Computed values

- orthorhombic rubidium thallium silver bromide Rb2TlAgBr4 (Cmcm, #63): r2SCAN+rVV10 calculated least direct gap with spin-orbit coupling 3.15 eV
- C13H9F4I2NOS (P21): r2SCAN+rVV10 calculated least direct gap with spin-orbit coupling 3.31 eV
- SrCaHf2O6 (Pmc21): r2SCAN calculated least direct gap with spin-orbit coupling 4.82 eV
- CsTa2(P3O10)(PO4)2 (P-1): r2SCAN calculated least direct gap with spin-orbit coupling 3.43 eV
- LiTlSrF<sub>6</sub> (P312, no. 149): r2SCAN calculated least direct gap with spin-orbit coupling 4.42 eV
- Na<sub>2</sub>Y<sub>2</sub>B<sub>2</sub>TeO<sub>10</sub> (P2<sub>1</sub>/c, no. 14): r2SCAN calculated least direct gap with spin-orbit coupling 3.94 eV
- SrLaCuTeS<sub>2</sub> (Cmcm, no. 63): r2SCAN+rVV10 calculated least direct gap with spin-orbit coupling 1.19 eV
- K2ZnSbH (P21/m): r2SCAN+rVV10 calculated least direct gap with spin-orbit coupling 2.01 eV
- Pb<sub>2</sub>PtBr<sub>8</sub> (C2/m, no. 12): r2SCAN+rVV10 calculated least direct gap with spin-orbit coupling 1.49 eV
- RbLiSrI<sub>4</sub> (P2<sub>1</sub>/m, no. 11): r2SCAN+rVV10 calculated least direct gap with spin-orbit coupling 3.93 eV
- YAcO2S (P4mm): r2SCAN calculated least direct gap with spin-orbit coupling 3.88 eV
- AgHg<sub>2</sub>AsO<sub>4</sub> (Pbam, no. 55): r2SCAN calculated least direct gap with spin-orbit coupling 1.21 eV